Task: estimate the DFT-r2SCAN result for SmCuS2 (P21/c).
Answer: formation enthalpy -1.6 eV/atom

Q: What does DFT-r2SCAN give for ScCoAl2 intermetallic (Cmcm, no. 63)?
A: The formation enthalpy is -0.5 eV/atom.